Simulation summary

TiO2 with a rutile-type crystal structure, (110) film strained 25% of the way to the lattice of RuO2, space group Cmmm, the ideal rutile cell's axes a ≤ b
functional: r2SCAN+rVV10
remark: this method missed its lab check; functionals disagree on whether it's polar; its symmetry isn't settled; r2SCAN+rVV10 missed a lab check of how strain shifts anatase's soft mode; undoped rutile TiO2 comes out much too soft
soft-mode wavenumber along a: 88 cm-1
frequency of the soft mode polarized along b: 88 cm-1
frequency of the soft mode polarized along c: 57 cm-1
ratio of the soft-mode dielectric strength to the ionic permittivity along a: 0.59
relative weight of the soft mode in the phonon part of the permittivity (E ∥ b): 0.59
c-axis soft-mode contribution normalized to the c-axis ionic dielectric constant: 0.61

perovskite SrTiO3 with 3 Ba for Sr in 4 formula units, lowest arrangement found, (001) film at +3% biaxial strain, space group Pmm2, pseudocubic axes a ≤ b
functional: DFT (LDA)
remark: the same calculation in r2SCAN+rVV10 missed its lab check; for one orientation of the dopants; the cell is polar, so this may be a frozen ferroelectric's response; r2SCAN+rVV10 missed a lab check of how strain shifts anatase's soft mode; omits the quantum motion that keeps real SrTiO3 non-polar
soft-mode wavenumber along a: 72 cm-1
frequency of the soft mode polarized along b: 72 cm-1
frequency of the soft mode polarized along c: 163 cm-1
ratio of the soft-mode dielectric strength to the ionic permittivity along a: 0.12
relative weight of the soft mode in the phonon part of the permittivity (E ∥ b): 0.12
c-axis soft-mode contribution normalized to the c-axis ionic dielectric constant: 0.12

anatase TiO2 with 1 Mg for Ti and 2 interstitial H in 16 formula units, lowest arrangement found, stress-free, space group P1, the ideal anatase cell's axes a ≤ b
functional: r2SCAN+rVV10
remark: this method missed its lab check
soft-mode wavenumber along a: 261 cm-1
frequency of the soft mode polarized along b: 260 cm-1
frequency of the soft mode polarized along c: 334 cm-1
ratio of the soft-mode dielectric strength to the ionic permittivity along a: 0.30
relative weight of the soft mode in the phonon part of the permittivity (E ∥ b): 0.24
c-axis soft-mode contribution normalized to the c-axis ionic dielectric constant: 0.57

TiO2:Sc,P (rutile, 1 Sc_Ti + 1 P_Ti in 8 f.u.), lowest-energy config. found, stress = 0, SG Cm, ideal rutile axes, a ≤ b
functional: DFT (LDA)
remark: the same calculation in r2SCAN+rVV10 missed its lab check; the cell is polar, so this may be a frozen ferroelectric's response; undoped rutile TiO2 comes out much too soft
soft-mode wavenumber along a: 45 cm-1
frequency of the soft mode polarized along b: 45 cm-1
frequency of the soft mode polarized along c: 140 cm-1
ratio of the soft-mode dielectric strength to the ionic permittivity along a: 0.14
relative weight of the soft mode in the phonon part of the permittivity (E ∥ b): 0.14
c-axis soft-mode contribution normalized to the c-axis ionic dielectric constant: 0.31

perovskite phase of LaAlO3, (001) film at +3% biaxial strain, space group Imma, pseudocubic axes a ≤ b
functional: DFT (PBEsol)
remark: the same calculation in r2SCAN+rVV10 missed its lab check; r2SCAN+rVV10 missed a lab check of how strain shifts anatase's soft mode
soft-mode wavenumber along a: 132 cm-1
frequency of the soft mode polarized along b: 132 cm-1
frequency of the soft mode polarized along c: 166 cm-1
ratio of the soft-mode dielectric strength to the ionic permittivity along a: 0.52
relative weight of the soft mode in the phonon part of the permittivity (E ∥ b): 0.52
c-axis soft-mode contribution normalized to the c-axis ionic dielectric constant: 0.80

rutile TiO2 with 4 In for Ti and 4 Ta for Ti in 8 formula units, lowest arrangement found, stress-free, space group P-421m, the ideal rutile cell's axes a ≤ b
functional: r2SCAN+rVV10
remark: this method missed its lab check; undoped rutile TiO2 comes out much too soft
soft-mode wavenumber along a: 194 cm-1
frequency of the soft mode polarized along b: 194 cm-1
frequency of the soft mode polarized along c: 247 cm-1
ratio of the soft-mode dielectric strength to the ionic permittivity along a: 0.74
relative weight of the soft mode in the phonon part of the permittivity (E ∥ b): 0.74
c-axis soft-mode contribution normalized to the c-axis ionic dielectric constant: 0.11

perovskite SrTiO3 with 1 Ti for Sr and 1 Sr vacancy in 8 formula units, lowest arrangement found, stress-free, space group P1, pseudocubic axes a ≤ b ≤ c
functional: DFT (PBEsol)
remark: the same calculation in r2SCAN+rVV10 missed its lab check; functionals give different space groups; the cell is polar, so this may be a frozen ferroelectric's response; omits the quantum motion that keeps real SrTiO3 non-polar
soft-mode wavenumber along a: 77 cm-1
frequency of the soft mode polarized along b: 178 cm-1
frequency of the soft mode polarized along c: 155 cm-1
ratio of the soft-mode dielectric strength to the ionic permittivity along a: 0.48
relative weight of the soft mode in the phonon part of the permittivity (E ∥ b): 0.10
c-axis soft-mode contribution normalized to the c-axis ionic dielectric constant: 0.10

Pb-substituted Ruddlesden-Popper Sr3Ti2O7 (2 Pb on Sr sites per 2 f.u.), lowest arrangement found, stress-free, space group P-1, the ideal Ruddlesden-Popper cell's axes a ≤ b
functional: r2SCAN+rVV10
remark: this method missed its lab check
soft-mode wavenumber along a: 117 cm-1
frequency of the soft mode polarized along b: 147 cm-1
frequency of the soft mode polarized along c: 72 cm-1
ratio of the soft-mode dielectric strength to the ionic permittivity along a: 0.63
relative weight of the soft mode in the phonon part of the permittivity (E ∥ b): 0.41
c-axis soft-mode contribution normalized to the c-axis ionic dielectric constant: 0.25